Computed values

[r²SCAN shifted to the HSE06 gap] Fr2NaCoH6 (#164): photon energy at which the direct absorption coefficient reaches 1 μm⁻¹ = 4.20 eV, calculated offset of the absorption onset above the band gap = 0.30 eV, photon energy at which the direct absorption coefficient reaches 10 μm⁻¹ = 5.81 eV, direct absorption coefficient at 589 nm = 0.00 per μm, theoretical maximum power conversion efficiency of a 0.5 μm thick solar cell from direct absorption = 0.0 %
[r²SCAN shifted to the HSE06 gap] SrZnOSe (#36): photon energy at which the direct absorption coefficient reaches 1 μm⁻¹ = 3.27 eV, calculated offset of the absorption onset above the band gap = 0.07 eV, photon energy at which the direct absorption coefficient reaches 10 μm⁻¹ = 4.27 eV, direct absorption coefficient at 589 nm = 0.00 per μm, theoretical maximum power conversion efficiency of a 0.5 μm thick solar cell from direct absorption = 2.4 %
[r²SCAN+rVV10 shifted to the HSE06 gap] CH7F5N6O2S (#2): photon energy at which the direct absorption coefficient reaches 1 μm⁻¹ = 5.13 eV, calculated offset of the absorption onset above the band gap = 0.01 eV, photon energy at which the direct absorption coefficient reaches 10 μm⁻¹ = 5.77 eV, direct absorption coefficient at 589 nm = 0.00 per μm, theoretical maximum power conversion efficiency of a 0.5 μm thick solar cell from direct absorption = 0.0 %
[r²SCAN+rVV10 shifted to the HSE06 gap] C5H9Br4FeN2 (#4): photon energy at which the direct absorption coefficient reaches 1 μm⁻¹ = 3.12 eV, calculated offset of the absorption onset above the band gap = 0.00 eV, photon energy at which the direct absorption coefficient reaches 10 μm⁻¹ = 3.43 eV, direct absorption coefficient at 589 nm = 0.00 per μm, theoretical maximum power conversion efficiency of a 0.5 μm thick solar cell from direct absorption = 3.3 %
[r²SCAN shifted to the HSE06 gap] K2TaH7 (#15): photon energy at which the direct absorption coefficient reaches 1 μm⁻¹ = 3.70 eV, calculated offset of the absorption onset above the band gap = 0.05 eV, photon energy at which the direct absorption coefficient reaches 10 μm⁻¹ = 3.75 eV, direct absorption coefficient at 589 nm = 0.00 per μm, theoretical maximum power conversion efficiency of a 0.5 μm thick solar cell from direct absorption = 0.5 %
[r²SCAN shifted to the HSE06 gap] Y7Ta3O18 (#2): photon energy at which the direct absorption coefficient reaches 1 μm⁻¹ = 4.86 eV, calculated offset of the absorption onset above the band gap = 0.30 eV, photon energy at which the direct absorption coefficient reaches 10 μm⁻¹ = 5.62 eV, direct absorption coefficient at 589 nm = 0.00 per μm, theoretical maximum power conversion efficiency of a 0.5 μm thick solar cell from direct absorption = 0.0 %
[r²SCAN shifted to the HSE06 gap] SrCa3Mg4Si8O24 (#3): photon energy at which the direct absorption coefficient reaches 1 μm⁻¹ = 7.11 eV, calculated offset of the absorption onset above the band gap = 0.15 eV, photon energy at which the direct absorption coefficient reaches 10 μm⁻¹ = 8.30 eV, direct absorption coefficient at 589 nm = 0.00 per μm, theoretical maximum power conversion efficiency of a 0.5 μm thick solar cell from direct absorption = 0.0 %
[r²SCAN+U shifted to the HSE06 gap] KBa2UO5 (Immm): photon energy at which the direct absorption coefficient reaches 1 μm⁻¹ = 4.05 eV, calculated offset of the absorption onset above the band gap = 0.65 eV, photon energy at which the direct absorption coefficient reaches 10 μm⁻¹ = 5.36 eV, direct absorption coefficient at 589 nm = 0.00 per μm, theoretical maximum power conversion efficiency of a 0.5 μm thick solar cell from direct absorption = 0.6 %
[r²SCAN+rVV10 shifted to the HSE06 gap] KTmGeCl6 (#149) (remark: 4f levels left out): photon energy at which the direct absorption coefficient reaches 1 μm⁻¹ = 5.05 eV, calculated offset of the absorption onset above the band gap = 0.00 eV, photon energy at which the direct absorption coefficient reaches 10 μm⁻¹ = 5.14 eV, direct absorption coefficient at 589 nm = 0.00 per μm, theoretical maximum power conversion efficiency of a 0.5 μm thick solar cell from direct absorption = 0.0 %
[r²SCAN shifted to the HSE06 gap + spin-orbit coupling] Na2Pb3Br8 (#12): photon energy at which the direct absorption coefficient reaches 1 μm⁻¹ = 3.27 eV, calculated offset of the absorption onset above the band gap = 0.04 eV, photon energy at which the direct absorption coefficient reaches 10 μm⁻¹ = 3.65 eV, direct absorption coefficient at 589 nm = 0.00 per μm, theoretical maximum power conversion efficiency of a 0.5 μm thick solar cell from direct absorption = 2.4 %
[r²SCAN+rVV10 shifted to the HSE06 gap] RbNdSiSe4 (#11) (remark: 4f levels left out): photon energy at which the direct absorption coefficient reaches 1 μm⁻¹ = 3.29 eV, calculated offset of the absorption onset above the band gap = 0.55 eV, photon energy at which the direct absorption coefficient reaches 10 μm⁻¹ = 3.58 eV, direct absorption coefficient at 589 nm = 0.00 per μm, theoretical maximum power conversion efficiency of a 0.5 μm thick solar cell from direct absorption = 2.6 %
[r²SCAN shifted to the HSE06 gap] Rb2Bi(IO3)5 (#39): photon energy at which the direct absorption coefficient reaches 1 μm⁻¹ = 4.40 eV, calculated offset of the absorption onset above the band gap = 0.12 eV, photon energy at which the direct absorption coefficient reaches 10 μm⁻¹ = 4.67 eV, direct absorption coefficient at 589 nm = 0.00 per μm, theoretical maximum power conversion efficiency of a 0.5 μm thick solar cell from direct absorption = 0.0 %
[r²SCAN+rVV10 shifted to the HSE06 gap] PrNdCl6 (P-6) (remark: 4f levels left out): photon energy at which the direct absorption coefficient reaches 1 μm⁻¹ = 5.95 eV, calculated offset of the absorption onset above the band gap = 0.32 eV, photon energy at which the direct absorption coefficient reaches 10 μm⁻¹ = 6.21 eV, direct absorption coefficient at 589 nm = 0.00 per μm, theoretical maximum power conversion efficiency of a 0.5 μm thick solar cell from direct absorption = 0.0 %
[r²SCAN+rVV10 shifted to the HSE06 gap] RbCdBr2F (#11): photon energy at which the direct absorption coefficient reaches 1 μm⁻¹ = 4.42 eV, calculated offset of the absorption onset above the band gap = 0.21 eV, photon energy at which the direct absorption coefficient reaches 10 μm⁻¹ = 5.11 eV, direct absorption coefficient at 589 nm = 0.00 per μm, theoretical maximum power conversion efficiency of a 0.5 μm thick solar cell from direct absorption = 0.0 %
[r²SCAN shifted to the HSE06 gap] Be2ZnH6 (#72): photon energy at which the direct absorption coefficient reaches 1 μm⁻¹ = 6.27 eV, calculated offset of the absorption onset above the band gap = 0.28 eV, photon energy at which the direct absorption coefficient reaches 10 μm⁻¹ = 6.81 eV, direct absorption coefficient at 589 nm = 0.00 per μm, theoretical maximum power conversion efficiency of a 0.5 μm thick solar cell from direct absorption = 0.0 %
[r²SCAN+rVV10 shifted to the HSE06 gap] C17H14CoN2O4 (#2): photon energy at which the direct absorption coefficient reaches 1 μm⁻¹ = 3.23 eV, calculated offset of the absorption onset above the band gap = 0.01 eV, photon energy at which the direct absorption coefficient reaches 10 μm⁻¹ = 4.58 eV, direct absorption coefficient at 589 nm = 0.00 per μm, theoretical maximum power conversion efficiency of a 0.5 μm thick solar cell from direct absorption = 2.5 %
[r²SCAN+rVV10 shifted to the HSE06 gap] Cs4HgP2S8 (#2): photon energy at which the direct absorption coefficient reaches 1 μm⁻¹ = 3.45 eV, calculated offset of the absorption onset above the band gap = 0.15 eV, photon energy at which the direct absorption coefficient reaches 10 μm⁻¹ = 3.96 eV, direct absorption coefficient at 589 nm = 0.00 per μm, theoretical maximum power conversion efficiency of a 0.5 μm thick solar cell from direct absorption = 1.6 %
[r²SCAN shifted to the HSE06 gap] WO2(TeO3) (#9): photon energy at which the direct absorption coefficient reaches 1 μm⁻¹ = 3.75 eV, calculated offset of the absorption onset above the band gap = 0.15 eV, photon energy at which the direct absorption coefficient reaches 10 μm⁻¹ = 4.45 eV, direct absorption coefficient at 589 nm = 0.00 per μm, theoretical maximum power conversion efficiency of a 0.5 μm thick solar cell from direct absorption = 0.4 %
[r²SCAN+rVV10 shifted to the HSE06 gap] KTl2YBr6 (#146): photon energy at which the direct absorption coefficient reaches 1 μm⁻¹ = 4.93 eV, calculated offset of the absorption onset above the band gap = 0.04 eV, photon energy at which the direct absorption coefficient reaches 10 μm⁻¹ = 5.03 eV, direct absorption coefficient at 589 nm = 0.00 per μm, theoretical maximum power conversion efficiency of a 0.5 μm thick solar cell from direct absorption = 0.0 %
[r²SCAN shifted to the HSE06 gap] K3NbO(AsO4)2 (#62): photon energy at which the direct absorption coefficient reaches 1 μm⁻¹ = 5.03 eV, calculated offset of the absorption onset above the band gap = 0.02 eV, photon energy at which the direct absorption coefficient reaches 10 μm⁻¹ = 5.78 eV, direct absorption coefficient at 589 nm = 0.00 per μm, theoretical maximum power conversion efficiency of a 0.5 μm thick solar cell from direct absorption = 0.0 %
[r²SCAN shifted to the HSE06 gap] RbTlMo2O8 (P-3m1): photon energy at which the direct absorption coefficient reaches 1 μm⁻¹ = 4.85 eV, calculated offset of the absorption onset above the band gap = 0.14 eV, photon energy at which the direct absorption coefficient reaches 10 μm⁻¹ = 5.21 eV, direct absorption coefficient at 589 nm = 0.00 per μm, theoretical maximum power conversion efficiency of a 0.5 μm thick solar cell from direct absorption = 0.0 %
[r²SCAN+rVV10 shifted to the HSE06 gap] C10H12N2O7 (#1): photon energy at which the direct absorption coefficient reaches 1 μm⁻¹ = 4.50 eV, calculated offset of the absorption onset above the band gap = 0.16 eV, photon energy at which the direct absorption coefficient reaches 10 μm⁻¹ = 5.08 eV, direct absorption coefficient at 589 nm = 0.00 per μm, theoretical maximum power conversion efficiency of a 0.5 μm thick solar cell from direct absorption = 0.0 %
[r²SCAN+U shifted to the HSE06 gap] Li2NiO2 (P-3m1): photon energy at which the direct absorption coefficient reaches 1 μm⁻¹ = 5.34 eV, calculated offset of the absorption onset above the band gap = 0.16 eV, photon energy at which the direct absorption coefficient reaches 10 μm⁻¹ = 5.53 eV, direct absorption coefficient at 589 nm = 0.00 per μm, theoretical maximum power conversion efficiency of a 0.5 μm thick solar cell from direct absorption = 0.0 %
[r²SCAN+rVV10 shifted to the HSE06 gap] K3BiP2S8 (#19): photon energy at which the direct absorption coefficient reaches 1 μm⁻¹ = 3.29 eV, calculated offset of the absorption onset above the band gap = 0.43 eV, photon energy at which the direct absorption coefficient reaches 10 μm⁻¹ = 3.72 eV, direct absorption coefficient at 589 nm = 0.00 per μm, theoretical maximum power conversion efficiency of a 0.5 μm thick solar cell from direct absorption = 2.8 %